{"formula": "amorphous In-Ga-Zn oxide (In:Ga:Zn = 2:1:3)", "case": "O atom (neighbours In at 2.03 Å (which has 6 O), In at 2.19 Å (6 O), In at 2.20 Å (6 O), In at 2.35 Å (5 O)), defect-free, quenched sample 2, 1 eV broadening, energy scale calibrated to ZnO's measured peak", "xc": "LAK with a full core hole on r²SCAN geometries", "remark": "not checked against measurements; a learned potential made the glass", "O K-edge XAS peak cross-section (1st of 3 peaks) [Mb]": 1.13, "oxygen K-edge photoabsorption cross section at peak 2 of 3 [Mb]": 0.77, "O K-edge XAS peak height (absolute cross section, 3rd of 3 peaks) [Mb]": 0.61}
{"formula": "gaseous Ru(HCOO)Cl3", "xc": "PW6B95-D3(BJ)//ωB97X-V", "ΔEST (singlet minus triplet) [kJ/mol]": 5.8, "energy of the quintet relative to the triplet [kJ/mol]": 23.3}
{"formula": "β-Si3N4(0001) with surface Si-H and NH densities of 6.0 and 6.0 nm⁻²", "case": "etch step (*N)2(*NH)SiH + HCl(g) → (*N)2(*NH)SiCl + H2(g) (HCl replacing H), 1.50 nm² supercell", "xc": "rev-vdW-DF2//r²SCAN+rVV10", "remark": "not checked against measurements", "E_ads of the reactant (negative if bound) [eV]": -0.34, "reaction energy ΔEr (free reactants → free products) [eV]": -0.94, "reaction energy before product desorption (relative to isolated reactants) [eV]": -1.01, "desorption energy of the gas-phase product [eV]": 0.07}
{"formula": "thermal ALD of TiSi2 on Si/Ti-terminated C54-TiSi2(131) (axes a < b < c) from TiCpCl3, then SiHCl3, then H2", "case": "doses: 10 Pa for 2 s then 100 Pa for 10 s then 100 Pa for 10 s, with 5 s purges", "xc": "a mean-field microkinetic model on optB88-vdW//rev-vdW-DF2 (worse than guessing on published processes)", "remark": "this model missed its lab check; the model has no sink for the precursor's carbon, so any that stays limits growth; some by-products' volatility is assumed; no growth of TiSi2, with solid SiC favoured; that may be false, as this functional puts deposition too far uphill", "net GPC (Si, 100 °C) [atoms/nm²]": -0.014, "net GPC (Ti, 100 °C) [atoms/nm²]": 0.00}
{"formula": "AlN (aluminum nitride)", "case": "complex formed by a missing nitrogen atom and magnesium replacing aluminum, charge -1, spin 1/2, about Cs symmetry, nucleus: N with 4 Al at 1.87 to 1.91 Å, 4.87 Å from the atom with the most spin, mean of 2 alike", "xc": "HSE06", "¹⁴N HFC principal value Aii (lowest in magnitude) [MHz]": 19.6, "¹⁴N HFC principal value Aii (second largest in magnitude) [MHz]": 19.8, "¹⁴N HFC tensor principal value of greatest magnitude [MHz]": 25.3, "part of the ¹⁴N hyperfine constant a_iso due to core-electron spin polarization [MHz]": -1.41}
{"formula": "Si (silicon)", "case": "complex formed by substitutional selenium and substitutional platinum, overall spin moment 1 μB when the defect charge is +1, 2 μB when it is 0", "xc": "HISS", "remark": "the spin is unsure; such values missed their lab check", "luminescence band width at 0 K for capture of an electron by the defect with charge +1 [eV]": 0.12, "FWHM at 0 K of the luminescence from hole capture by a centre of charge 0 [eV]": 0.14}
{"formula": "GeCl4 + GeH2 → GeH2ClGeCl3 (insertion, gas phase)", "xc": "ωB97X-D3(BJ)", "ΔS of reaction at 1 bar and 298 K [J/(mol K)]": -136.2, "ZPE contribution to the enthalpy of reaction [kJ/mol]": 14.3}
{"formula": "reaction Co(tmeda)Cl2* → CoCl2* + tmeda* on Co/Si-terminated CoSi(100) precovered with 10.2 H per nm²", "case": "1.56 nm² cell, tmeda: tetramethylethylenediamine", "xc": "harmonic transition-state theory on RPBE//rev-vdW-DF2", "remark": "the barrier may be too high, as the path starts above the reactants' lowest state; only an estimate, as no saddle converged; may be too fast, as any rise to the separated fragments isn't counted; the reactant is unbound in this method, so this means little", "log10 of the forward rate constant in s⁻¹ at 200 °C": 13.0, "log10 of the forward rate constant in s⁻¹ at 300 °C": 13.1, "log10 of the forward rate constant in s⁻¹ at 400 °C": 13.1}
{"formula": "cubic rocksalt (B1) GaN with calcium and germanium substituting 12.5% and 12.5% of the cations, respectively", "case": "no applied stress, one SQS realization with cell contents Ga36Ca6Ge6N48", "xc": "r²SCAN+rVV10", "remark": "not checked against measurements", "a [angstrom]": 4.396}
{"formula": "cubic yttrium oxide", "case": "complex formed by silicon replacing yttrium and fluorine replacing oxygen, charge -2, on the Y site with 6 O at 2.25 to 2.33 Å, atom: F with 3 Y at 2.19 to 2.39 Å and 4 O at 2.69 to 2.76 Å, part of the defect", "xc": "HSE06 ΔSCF on r²SCAN geometries", "remark": "such values missed their lab check, which had only other elements", "ΔEB(F 1s) relative to F_O (q = +1) [eV]": -2.13}
{"formula": "Ag (silver)", "case": "silver-vacancy-assisted migration of silver-site zinc, path: the lowest for long-range travel", "xc": "r²SCAN", "diffusion barrier [eV]": 0.49}
{"formula": "amorphous Ta45Ti30N25", "case": "melt-quenched, atoms at rest", "xc": "PBEsol + Kubo-Greenwood", "remark": "the same calculation in r2SCAN missed its lab check on glasses; a learned potential made the glass", "residual resistivity [micro-ohm cm]": 180}
{"formula": "Ru (ruthenium)", "sg": "P63/mmc", "case": "ordered alloy with Zr on 1 of 16 Ru sites, cell formula Ru15Zr, SG P-6m2, charge 0, tensile axis [0001], other σij = 0", "xc": "r²SCAN", "remark": "run without spin, though a magnetic state lies lower at the highest stress", "true tensile stress at 1% strain [GPa]": 4.86, "true tensile stress at 2.5% strain [GPa]": 11.6, "true tensile stress at 5% strain [GPa]": 21.3, "true tensile stress at 7.5% strain [GPa]": 28.7, "true tensile stress at 8.8% strain [GPa]": 31.2, "true tensile stress at 10% strain [GPa]": 32.9}
{"formula": "methyl-terminated OSG (SiCOH) with Me/Si ≈ 0.33 (Si30C10O55H30 cell)", "case": "reaction Si-O + HBr → Si-Br + H-O of one molecule with one Si-O bond, single typical site: bond length 1.63 Å, Si under attack with 3 O and 1 C neighbors, departing O with 2 Si neighbors and a bond angle of 144°", "xc": "r²SCAN+rVV10", "remark": "the glass is a bond-switching model; the attacked bond doesn't fully break; a higher saddle may lie on the way", "ZPE of the transition state minus that of the free gas and the empty glass [eV]": 0.12}
{"formula": "TaN", "sg": "P-62m", "case": "Ge on Ta's site, the lowest of the inequivalent sites", "xc": "PBEsol on r²SCAN geometries", "remark": "not checked against measurements; may not be converged with the cell's size", "solution energy of Ge relative to bulk Ge and bulk Ta [eV]": 3.36}
{"formula": "interstitial F in amorphous In-Ga-Zn oxide (In:Ga:Zn = 2:2:1)", "case": "at a site where it rests at charge -1 as a fluoride ion, with F bonded to Zn at 2.00 Å, In at 2.23 Å, In at 2.30 Å, Fermi level at the conduction band minimum, against ½F2", "xc": "HSE06 (relaxed in HSE06)", "remark": "a learned potential made the glass; not checked against measurements; one site in one model", "defect formation energy, q = -1 [eV]": -3.89}
{"formula": "surface step (CH3)3CNH2* + O* → (CH3)3CNH* + OH* on an Mo(110) slab carrying 10.7 preadsorbed O atoms per nm²", "case": "1.12 nm² surface supercell", "xc": "harmonic transition-state theory on optB88-vdW//rev-vdW-DF2", "remark": "the same calculation in rev-vdW-DF2 missed its lab check on clean surfaces' barriers; the layer has a lower arrangement that the search missed; the layer rearranges into a higher form than its reference, and a lower one may exist; may be too fast, as any rise to the separated fragments isn't counted", "log10 of the site-normalized forward rate constant in s⁻¹ at unit coverages, 200 °C": 1.1, "log10 of the site-normalized forward rate constant in s⁻¹ at unit coverages, 300 °C": 3.1, "log10 of the site-normalized forward rate constant in s⁻¹ at unit coverages, 400 °C": 4.5}
{"formula": "Ga dangling bond (backed by three N) after S addition, near the interface of Si3N4 on the polar faces of GaN", "case": "distance from interface 1 0.6 Å, within GaN, (0001) Ga-face in contact with Si3N4", "xc": "HISS", "remark": "one site in one model; the site was built around H, so may be tight; a lower structure may be missing; the passivant also bonds to other atoms; its rebonding leaves an atom further out short of a bond; not checked against measurements", "passivation reaction energy (negative if exothermic) exchanging atoms with orthorhombic S8 (Fermi level at mid-gap of GaN) [eV]": 0.60, "passivation reaction energy (negative if exothermic) from H2S, releasing H2 (Fermi level at mid-gap of GaN) [eV]": 1.10}
{"formula": "gas-phase ion-pair formation e⁻ + MoCl5(SMe) → MoCl5⁻ + SMe⁺ (rearranged) + e⁻", "xc": "r²SCAN-D4//ωB97X-D3(BJ)", "remark": "not checked against measurements", "thermochemical onset at 0 K [eV]": 4.93}
{"formula": "amorphous In-Ga oxide (In:Ga = 1:1)", "case": "Ga atom (bonded to 4 O; 3.22 Å from the defect) at an O vacancy holding one H (charge -1; as H on metal; the missing O was bonded to 1 In and 2 Ga; nearest metals Ga at 1.6 Å, Ga at 1.6 Å, In at 2.3 Å, In at 3.4 Å and Ga at 3.6 Å)", "xc": "r²SCAN", "remark": "not checked against measurements; a learned potential made the glass; metals trap two of the electrons, and in HSE06 such forms are almost never as stable as charge +1; without the cell's charged background, about 0.2 eV higher per unit of positive charge; with the core hole its sign may differ", "Ga 1s binding energy shift in the initial-state approximation, relative to the Ga mean in the pristine film [eV]": -0.05, "initial-state contribution to the Ga 1s binding energy shift, referenced to the same atom with no defect present [eV]": -0.11}
{"formula": "Si0.5Ge0.5(100)-(2×1):H surface (initially one H per dimer atom) with HF added at a coverage of 2.4 nm⁻²", "case": "recoil ejection of F from the surface, F recoil perpendicular to and away from the surface, outermost site, 1 F–Si surface bond, cell area 1.22 nm², 0 K", "xc": "r²SCAN molecular dynamics", "remark": "not checked against measurements; may be off, as the trajectory didn't conserve energy well", "recoil energy threshold for removal of F as F3Si [eV]": 5.33}
{"formula": "VN (vanadium nitride)", "sg": "P-6m2", "case": "rhenium diffusing by the vacancy mechanism, substituting for V, as a complex with a vacant V site", "xc": "r²SCAN", "remark": "this method missed its lab check", "Q at fixed vacancy concentration [eV]": 2.71}
{"formula": "amorphous multicomponent oxide with In, Ga and Zn cations in a mole ratio of 3:1:1", "case": "In atom (neighbours O at 2.14, 2.15, 2.20, 2.20 and 2.31 Å; H at 1.89 Å; nearest metal Zn at 3.05 Å; 1.89 Å from the defect) at interstitial H (charge -1; as H on metal; nearest metals In at 1.9 Å, In at 2.2 Å, Ga at 2.8 Å, Zn at 2.9 Å and In at 2.9 Å)", "xc": "LAK on r²SCAN geometries", "remark": "such values missed their lab check, which had only other elements; a learned potential made the glass; usually not the lowest form at this charge", "nuclear quadrupole interaction constant C_Q(¹¹⁵In) [MHz]": 214, "quadrupolar asymmetry parameter ηQ": 0.64}
{"formula": "V_O in amorphous In-Zn-O (In:Zn = 2:1 at. ratio)", "case": "realization no. 3 of the 168-atom cell", "xc": "DD-PBE0 + transition-state theory with r²SCAN prefactors", "remark": "a learned potential made the glass; not checked against measurements; corrected for the glass's own relaxation; a lower path may be missing", "log10 of the diffusion pre-exponential factor D0 in cm²/s, charge state +2, 100 to 400 °C": -0.8}
{"formula": "alpha-quartz germanium dioxide", "case": "vanadium interstitial migration, path: the lowest for long-range travel along one line, charge +2", "xc": "r²SCAN", "remark": "a rival form or path lies close; not checked against measurements", "migration volume (positive if pressure raises the barrier) [Å3]": -2.4}
{"formula": "clean GaP(110)", "case": "reaction H2O(g) → OH* + H* (dissociative adsorption; OH goes to the Ga atom and H to the P atom) at two bonded surface atoms (bare Ga and bare P), 1.25 nm² cell", "xc": "r²SCAN+rVV10", "remark": "this method missed its lab check on barriers", "E(TS) − E(adsorbed reactants) [eV]": 1.52, "relative energy of the TS (separated reactants = 0) [eV]": 0.42, "activation energy of the backward reaction [eV]": 1.23}
{"formula": "3.7 F/nm² adsorbed on the initially bare 4H-SiC (11-20) surface", "case": "reaction F(g) → F(surface), surface unit cell of 1.07 nm²", "xc": "HSE06//r²SCAN+rVV10", "remark": "r2SCAN+rVV10 missed its lab check on metals", "integral reaction energy at this coverage, averaged from zero coverage [eV]": -5.28}
{"formula": "MgZnO2 in space group Pmc2₁ with 3.12% Sb substitution on the Mg sublattice, 6.6×10²⁰ cm⁻³", "case": "ordered alloy, neutral dopants in a periodic supercell, undoped r2SCAN lattice parameters, without SOC", "xc": "TASK on r²SCAN geometries", "remark": "not checked against measurements", "mean Sb-p state energy in the conduction band, E − E_VBM [eV]": 4.70, "bottom of the Sb p level in the conduction band (above the valence band edge) [eV]": 4.55, "Sb p level top in the CB, measured from the VBM [eV]": 4.77, "occupation of the Sb p level in the conduction band [%]": 0.0, "share on Sb of the Sb p level in the conduction band [%]": 41}
{"formula": "α-cristobalite SiO2(101) with 4.9 NH2 per nm²", "case": "etch step (*O)3Si(OH) + H2O(g) + H2O(g) → (*O)2Si(OH)2 + *OH + H2O(g) (H2O breaking the Si-O back bond, with a second H2O as the proton's relay), 1.63 nm² supercell", "xc": "HSE06-D3(BJ)//r²SCAN+rVV10 with a ωB97M-V cluster correction", "remark": "r2SCAN+rVV10 missed its lab check on barriers; a lower path may exist; the surface is metastable, as it has a lower form", "E(TS) − E(adsorbed reactants) [eV]": 1.84, "relative TS energy (separated reactants = 0) [eV]": 0.73, "ΔE‡_rev (adsorbed products → TS) [eV]": 0.55}
{"formula": "single interstitial Ca atom in a-Al3O3N", "case": "net charge 0, mean of per-cell minimum-energy sites", "xc": "DD-PBE0 on r²SCAN geometries", "remark": "not checked against measurements; a learned potential made the glass", "E_sol (ref. free Ca atom) [eV]": -1.71}
{"formula": "gas-phase dissociation NbF5(NCMe)⁻ (in loosely held pieces) → NbF4(NCMe)⁻ (rearranged) + F", "case": "NCMe: acetonitrile", "xc": "ωB97M-V//ωB97X-D3(BJ)", "remark": "not checked against measurements; the ion may have a lower form", "E_diss at 0 K [eV]": 4.73}
{"formula": "wurtzite ZnO", "sg": "P63mc", "case": "interstitial Pt", "xc": "G₀W₀@r²SCAN + r²SCAN relaxation energies", "remark": "a lower state may be missing; spin-orbit coupling matters here, and is left out; less sure for a partly filled d or f shell; the host's gap may be too narrow; not converged with the cell's size; not checked against measurements", "transition level ε(+1/0) measured from the VBM [eV]": 1.80}